- regular O atom near the a-SiO2/a-InGaZnO4 interface, 1.2 Å into the amorphous InGaZnO4 from interface 2, total charge +1, reaction: O-H → H on another O, sought towards the channel's middle: r2SCAN (remark: one path at one site in one model; only H's modes are counted; not checked against measurements) ZPE(TS) − ZPE(initial state), H isotope -0.145 eV, forward-barrier shift from zero-point motion with deuterium -0.102 eV, zero-point vibrational energy correction to the reverse activation barrier, ordinary hydrogen (¹H) -0.148 eV, ΔE_ZPE,rev (D) -0.105 eV, change in reaction energy due to zero-point energy, for hydrogen 0.003 eV, change in reaction energy due to zero-point energy, deuterated 0.002 eV
- vacant O site near the boundary between non-crystalline HfO2 and non-crystalline InGaZn4O7, 0.6 Å into the amorphous InGaZn4O7 from interface 1, total charge +2, reaction: H in the O vacancy + H on a nearby anion → the vacancy + H2: r2SCAN (remark: one path at one site in one model; may include a change elsewhere in the stack; the end is hardly a minimum; the products have a lower arrangement; only H's modes are counted, with one too many at the saddle; not checked against measurements) ZPE(TS) − ZPE(initial state), H isotope -0.087 eV, forward-barrier shift from zero-point motion with deuterium -0.061 eV, zero-point vibrational energy correction to the reverse activation barrier, ordinary hydrogen (¹H) -0.018 eV, ΔE_ZPE,rev (D) -0.013 eV, change in reaction energy due to zero-point energy, for hydrogen -0.069 eV, change in reaction energy due to zero-point energy, deuterated -0.049 eV
- O vacancy near the interface of SiO2 on the ±c polar faces of 4H-SiC, 5.2 Å into the amorphous SiO2 from interface 1, the Si face, (0001), of 4H-SiC against SiO2, total charge 0, reaction: Si-Si + H2O → Si-OH + H-Si: r2SCAN (remark: one path at one site in one model; only H's modes are counted, with one too many at the saddle; not checked against measurements) ZPE(TS) − ZPE(initial state), H isotope -0.116 eV, forward-barrier shift from zero-point motion with deuterium -0.082 eV, zero-point vibrational energy correction to the reverse activation barrier, ordinary hydrogen (¹H) -0.046 eV, ΔE_ZPE,rev (D) -0.032 eV, change in reaction energy due to zero-point energy, for hydrogen -0.070 eV, change in reaction energy due to zero-point energy, deuterated -0.050 eV
- an O vacancy near the interface of amorphous Al2O3 on amorphous InGaZnO4, 6.4 Å into the amorphous InGaZnO4 from interface 1, total charge 0, reaction: the O vacancy + H2 → 2 H on its cations: r2SCAN (remark: one path at one site in one model; an end point may not be fully relaxed; more than one step, with one saddle converged; the path dips below its end; only H's modes are counted, with one too many at the saddle; not checked against measurements) ZPE(TS) − ZPE(initial state), H isotope -0.093 eV, forward-barrier shift from zero-point motion with deuterium -0.066 eV, zero-point vibrational energy correction to the reverse activation barrier, ordinary hydrogen (¹H) -0.059 eV, ΔE_ZPE,rev (D) -0.042 eV, change in reaction energy due to zero-point energy, for hydrogen -0.035 eV, change in reaction energy due to zero-point energy, deuterated -0.024 eV
- vacant O site near the boundary between non-crystalline HfO2 and non-crystalline In3GaZn2O8, 6.3 Å into the amorphous In3GaZn2O8 from interface 2, total charge +1, reaction: H in the O vacancy → the vacancy + H on a nearby anion: r2SCAN (remark: one path at one site in one model; the products have a lower arrangement; only H's modes are counted; not checked against measurements) ZPE(TS) − ZPE(initial state), H isotope -0.050 eV, forward-barrier shift from zero-point motion with deuterium -0.036 eV, zero-point vibrational energy correction to the reverse activation barrier, ordinary hydrogen (¹H) -0.182 eV, ΔE_ZPE,rev (D) -0.128 eV, change in reaction energy due to zero-point energy, for hydrogen 0.131 eV, change in reaction energy due to zero-point energy, deuterated 0.093 eV
- Ga dangling bond back-bonded to three N atoms near the interface of SiO2 on the polar faces of Al0.25Ga0.75N, 0.6 Å into the Al0.25Ga0.75N from interface 1, the metal face, (0001), of Al0.25Ga0.75N against SiO2, total charge 0, reaction: Ga• + H2 → Ga-H + H: r2SCAN (remark: one path at one site in one model; the H2 is bound to the site; the released atom ends up bonded, not free; only H's modes are counted; not checked against measurements) ZPE(TS) − ZPE(initial state), H isotope -0.170 eV, forward-barrier shift from zero-point motion with deuterium -0.121 eV, zero-point vibrational energy correction to the reverse activation barrier, ordinary hydrogen (¹H) -0.217 eV, ΔE_ZPE,rev (D) -0.153 eV, change in reaction energy due to zero-point energy, for hydrogen 0.046 eV, change in reaction energy due to zero-point energy, deuterated 0.033 eV
- an N dangling bond (backed by two Si) near the interface of Si3N4 on Si(001), 4.1 Å into the amorphous Si3N4 from interface 2, total charge 0, reaction: N• + H2 → N-H + H: r2SCAN (remark: one path at one site in one model; the start was held apart, and is no minimum; the H2 is bound to the site; the released atom ends up bonded, not free; a doubtful saddle; no saddle lies above both ends; a carrier stays in the bands, so the reacting atoms have another charge; only H's modes are counted; not checked against measurements) ZPE(TS) − ZPE(initial state), H isotope 0.000 eV, forward-barrier shift from zero-point motion with deuterium 0.000 eV, zero-point vibrational energy correction to the reverse activation barrier, ordinary hydrogen (¹H) -0.084 eV, ΔE_ZPE,rev (D) -0.059 eV, change in reaction energy due to zero-point energy, for hydrogen 0.084 eV, change in reaction energy due to zero-point energy, deuterated 0.059 eV
- regular Hf-O bond near the interface of monoclinic HfO2(001) on amorphous SiO2, 0.3 Å into the monoclinic HfO2 from interface 1, total charge 0, reaction: Hf-O + HF → Hf-F + H-O: r2SCAN (remark: one path at one site in one model; the bonds that change differ from those named; only H's modes are counted, with one too many at the saddle; not checked against measurements) ZPE(TS) − ZPE(initial state), H isotope -0.124 eV, forward-barrier shift from zero-point motion with deuterium -0.088 eV, zero-point vibrational energy correction to the reverse activation barrier, ordinary hydrogen (¹H) -0.138 eV, ΔE_ZPE,rev (D) -0.098 eV, change in reaction energy due to zero-point energy, for hydrogen 0.014 eV, change in reaction energy due to zero-point energy, deuterated 0.010 eV
- near-interface O vacancy in a-Al2O3/β-Ga2O3(-201), 1.1 Å into the β-Ga2O3 from interface 1, total charge 0, reaction: the O vacancy + H2 → 2 H on its cations: r2SCAN (remark: one path at one site in one model; only H's modes are counted; not checked against measurements) ZPE(TS) − ZPE(initial state), H isotope -0.082 eV, forward-barrier shift from zero-point motion with deuterium -0.058 eV, zero-point vibrational energy correction to the reverse activation barrier, ordinary hydrogen (¹H) 0.026 eV, ΔE_ZPE,rev (D) 0.019 eV, change in reaction energy due to zero-point energy, for hydrogen -0.109 eV, change in reaction energy due to zero-point energy, deuterated -0.077 eV
- Si dangling bond backed by two O and one Si near the SiO2/Si(001) interface (model 2), 0.9 Å into the amorphous SiO2 from interface 1, total charge +1, reaction: Si-H + H in a bond of the channel → bare Si + H2: r2SCAN (remark: one path at one site in one model; the bonds that change differ from those named; only H's modes are counted; the same calculation in HSE06 missed its lab check) ZPE(TS) − ZPE(initial state), H isotope -0.117 eV, forward-barrier shift from zero-point motion with deuterium -0.083 eV, zero-point vibrational energy correction to the reverse activation barrier, ordinary hydrogen (¹H) 0.031 eV, ΔE_ZPE,rev (D) 0.022 eV, change in reaction energy due to zero-point energy, for hydrogen -0.148 eV, change in reaction energy due to zero-point energy, deuterated -0.105 eV
- a regular Si-Si bond near the interface of SiO2 on Si0.75Ge0.25(001) strained to Si, 1.6 Å into the Si0.75Ge0.25 from interface 1, total charge 0, reaction: Si-Si + H2 → Si-H + H-Si: r2SCAN (remark: one path at one site in one model; the reactants have a lower arrangement; only H's modes are counted; not checked against measurements) ZPE(TS) − ZPE(initial state), H isotope -0.069 eV, forward-barrier shift from zero-point motion with deuterium -0.049 eV, zero-point vibrational energy correction to the reverse activation barrier, ordinary hydrogen (¹H) -0.118 eV, ΔE_ZPE,rev (D) -0.084 eV, change in reaction energy due to zero-point energy, for hydrogen 0.049 eV, change in reaction energy due to zero-point energy, deuterated 0.035 eV
- vacant O site near the boundary between non-crystalline HfO2 and non-crystalline In2O3, 2.0 Å into the amorphous HfO2 from interface 1, total charge +2, reaction: H in the O vacancy + H on a nearby anion → the vacancy + H2: r2SCAN (remark: one path at one site in one model; the H2 is bound to the site; the end is hardly a minimum; only H's modes are counted, with one too many at the saddle; not checked against measurements) ZPE(TS) − ZPE(initial state), H isotope -0.093 eV, forward-barrier shift from zero-point motion with deuterium -0.066 eV, zero-point vibrational energy correction to the reverse activation barrier, ordinary hydrogen (¹H) -0.032 eV, ΔE_ZPE,rev (D) -0.023 eV, change in reaction energy due to zero-point energy, for hydrogen -0.061 eV, change in reaction energy due to zero-point energy, deuterated -0.043 eV
- O vacancy near the interface of HfO2/SiO2 on the Si(001) substrate, 4.5 Å into the amorphous HfO2 from interface 2, the first interface of SiO2 with HfO2, total charge 0, reaction: the O vacancy + H2 → 2 H on its cations: r2SCAN (remark: one path at one site in one model; only H's modes are counted; not checked against measurements) ZPE(TS) − ZPE(initial state), H isotope -0.048 eV, forward-barrier shift from zero-point motion with deuterium -0.034 eV, zero-point vibrational energy correction to the reverse activation barrier, ordinary hydrogen (¹H) -0.064 eV, ΔE_ZPE,rev (D) -0.045 eV, change in reaction energy due to zero-point energy, for hydrogen 0.015 eV, change in reaction energy due to zero-point energy, deuterated 0.011 eV
- N DB with two Si back bonds and one Al back bond near the Si3N4/Al0.25Ga0.75N interfaces on the polar faces, 1.2 Å into the amorphous Si3N4 from interface 1, the metal face, (0001), of Al0.25Ga0.75N against Si3N4, total charge 0, reaction: N-H + H′2 → N-H′ + HH′: r2SCAN (remark: one path at one site in one model; an end point may not be fully relaxed; more than one step, with one saddle converged; the path dips below its end; only H's modes are counted; not checked against measurements) ZPE(TS) − ZPE(initial state), H isotope -0.137 eV, forward-barrier shift from zero-point motion with deuterium -0.097 eV, zero-point vibrational energy correction to the reverse activation barrier, ordinary hydrogen (¹H) -0.138 eV, ΔE_ZPE,rev (D) -0.097 eV, change in reaction energy due to zero-point energy, for hydrogen 0.000 eV, change in reaction energy due to zero-point energy, deuterated 0.000 eV
- threefold-coordinated Ge atom with three O neighbors and a dangling bond in the vicinity of the nitrided-GeO2/Ge(001) interface, 5.1 Å into the amorphous GeO2 from interface 1, total charge 0, reaction: Ge• + H2 → Ge-H + H: r2SCAN (remark: one path at one site in one model; the end was held apart, and is no minimum; a doubtful saddle; no saddle lies above both ends; only H's modes are counted; not checked against measurements) ZPE(TS) − ZPE(initial state), H isotope -0.114 eV, forward-barrier shift from zero-point motion with deuterium -0.081 eV, zero-point vibrational energy correction to the reverse activation barrier, ordinary hydrogen (¹H) 0.000 eV, ΔE_ZPE,rev (D) 0.000 eV, change in reaction energy due to zero-point energy, for hydrogen -0.114 eV, change in reaction energy due to zero-point energy, deuterated -0.081 eV
- near-interface O vacancy in a-SiO2/β-Ga2O3(010), 0.8 Å into the β-Ga2O3 from interface 1, total charge +1, reaction: H in the O vacancy → the vacancy + H on a nearby anion: r2SCAN (remark: one path at one site in one model; an end point may not be fully relaxed; the products have a lower arrangement; only H's modes are counted; not checked against measurements) ZPE(TS) − ZPE(initial state), H isotope -0.063 eV, forward-barrier shift from zero-point motion with deuterium -0.044 eV, zero-point vibrational energy correction to the reverse activation barrier, ordinary hydrogen (¹H) -0.162 eV, ΔE_ZPE,rev (D) -0.115 eV, change in reaction energy due to zero-point energy, for hydrogen 0.100 eV, change in reaction energy due to zero-point energy, deuterated 0.071 eV
- As• defect bonded to one each of Al, Ga and In near the Al2O3/In0.5Ga0.5As(001) (As-terminated) interface, 1.1 Å into the In0.5Ga0.5As from interface 1, the upper As-terminated (001) face of In0.5Ga0.5As against Al2O3, total charge -1, reaction: As-H + H in a bond of the channel → bare As + H2: r2SCAN (remark: one path at one site in one model; the bonds that change differ from those named; the H2 is bound to the site; the end is hardly a minimum; only H's modes are counted, with one too many at the saddle; not checked against measurements) ZPE(TS) − ZPE(initial state), H isotope 0.046 eV, forward-barrier shift from zero-point motion with deuterium 0.033 eV, zero-point vibrational energy correction to the reverse activation barrier, ordinary hydrogen (¹H) 0.001 eV, ΔE_ZPE,rev (D) 0.001 eV, change in reaction energy due to zero-point energy, for hydrogen 0.045 eV, change in reaction energy due to zero-point energy, deuterated 0.032 eV
- a Si dangling bond (backed by three N) near the interface of Si3N4 on the polar faces of GaN, 1.0 Å into the amorphous Si3N4 from interface 2, the N face, (000-1), of GaN against Si3N4, total charge +1, reaction: Si-H + H on an anion → bare Si + H2: r2SCAN (remark: one path at one site in one model; the bonds that change differ from those named; only H's modes are counted, with one too many at the saddle; not checked against measurements) ZPE(TS) − ZPE(initial state), H isotope -0.135 eV, forward-barrier shift from zero-point motion with deuterium -0.096 eV, zero-point vibrational energy correction to the reverse activation barrier, ordinary hydrogen (¹H) 0.038 eV, ΔE_ZPE,rev (D) 0.027 eV, change in reaction energy due to zero-point energy, for hydrogen -0.173 eV, change in reaction energy due to zero-point energy, deuterated -0.123 eV
- regular O atom near the a-HfO2/a-InGa3Zn2O8 interface, 0.1 Å into the amorphous HfO2 from interface 2, total charge +1, reaction: O-H → H on another O, sought towards the channel's middle: r2SCAN (remark: one path at one site in one model; only H's modes are counted; not checked against measurements) ZPE(TS) − ZPE(initial state), H isotope -0.135 eV, forward-barrier shift from zero-point motion with deuterium -0.095 eV, zero-point vibrational energy correction to the reverse activation barrier, ordinary hydrogen (¹H) -0.141 eV, ΔE_ZPE,rev (D) -0.100 eV, change in reaction energy due to zero-point energy, for hydrogen 0.007 eV, change in reaction energy due to zero-point energy, deuterated 0.005 eV
- O vacancy near the amorphous-Al2O3/bixbyite-In2O3(001) interface, 1.9 Å into the amorphous Al2O3 from interface 1, total charge +2, reaction: H in the O vacancy + H on a nearby anion → the vacancy + H2: r2SCAN (remark: one path at one site in one model; only H's modes are counted; not checked against measurements) ZPE(TS) − ZPE(initial state), H isotope -0.138 eV, forward-barrier shift from zero-point motion with deuterium -0.098 eV, zero-point vibrational energy correction to the reverse activation barrier, ordinary hydrogen (¹H) -0.052 eV, ΔE_ZPE,rev (D) -0.037 eV, change in reaction energy due to zero-point energy, for hydrogen -0.086 eV, change in reaction energy due to zero-point energy, deuterated -0.061 eV
- vacant O site near the boundary between non-crystalline Al2O3 and non-crystalline In3GaZn2O8, 5.2 Å into the amorphous Al2O3 from interface 1, total charge +2, reaction: H in the O vacancy + H on a nearby anion → the vacancy + H2: r2SCAN (remark: one path at one site in one model; may include a change elsewhere in the stack; only H's modes are counted; not checked against measurements) ZPE(TS) − ZPE(initial state), H isotope -0.134 eV, forward-barrier shift from zero-point motion with deuterium -0.095 eV, zero-point vibrational energy correction to the reverse activation barrier, ordinary hydrogen (¹H) -0.019 eV, ΔE_ZPE,rev (D) -0.014 eV, change in reaction energy due to zero-point energy, for hydrogen -0.114 eV, change in reaction energy due to zero-point energy, deuterated -0.081 eV
- a Si dangling bond (backed by two Si and one O) near the interface of Al2O3 on Si(001), 0.6 Å into the Si from interface 1, the upper (001) face of Si against Al2O3, total charge 0, reaction: Si• + HF → Si-F + H: r2SCAN (remark: one path at one site in one model; a route with other bond changes is lower; the released atom ends up bonded, not free; only H's modes are counted; not checked against measurements) ZPE(TS) − ZPE(initial state), H isotope -0.201 eV, forward-barrier shift from zero-point motion with deuterium -0.142 eV, zero-point vibrational energy correction to the reverse activation barrier, ordinary hydrogen (¹H) -0.109 eV, ΔE_ZPE,rev (D) -0.077 eV, change in reaction energy due to zero-point energy, for hydrogen -0.092 eV, change in reaction energy due to zero-point energy, deuterated -0.065 eV
- vacant O site near the boundary between non-crystalline HfO2 and non-crystalline Al2O3, 0.9 Å into the amorphous Al2O3 from interface 1, total charge +2, reaction: H in the O vacancy + H on a nearby anion → the vacancy + H2: r2SCAN (remark: one path at one site in one model; the reactants have a lower arrangement; only H's modes are counted, with one too many at the saddle; not checked against measurements) ZPE(TS) − ZPE(initial state), H isotope 0.005 eV, forward-barrier shift from zero-point motion with deuterium 0.003 eV, zero-point vibrational energy correction to the reverse activation barrier, ordinary hydrogen (¹H) 0.053 eV, ΔE_ZPE,rev (D) 0.037 eV, change in reaction energy due to zero-point energy, for hydrogen -0.048 eV, change in reaction energy due to zero-point energy, deuterated -0.034 eV
- non-defect Zn-O bond near the interface of a-InGaZn4O7 covered by a-Al2O3, 0.2 Å into the amorphous Al2O3 from interface 1, total charge 0, reaction: among the atoms of Zn-O + HF, a step that breaks Zn-O, O-H, O-Al, Al-O, Al-O, Al-O, Al-O and F-H and forms Ga-O, O-Al, O-Al, O-Al, Al-O, Al-F, Al-O, Al-O, Al-O, Al-F, Al-O and O-H: r2SCAN (remark: one path at one site in one model; a more direct path may be much lower; an end point may not be fully relaxed; more than one step, with one saddle converged; the path dips below its start; the products have a lower arrangement; only H's modes are counted; not checked against measurements) ZPE(TS) − ZPE(initial state), H isotope 0.056 eV, forward-barrier shift from zero-point motion with deuterium 0.039 eV, zero-point vibrational energy correction to the reverse activation barrier, ordinary hydrogen (¹H) -0.031 eV, ΔE_ZPE,rev (D) -0.022 eV, change in reaction energy due to zero-point energy, for hydrogen 0.087 eV, change in reaction energy due to zero-point energy, deuterated 0.062 eV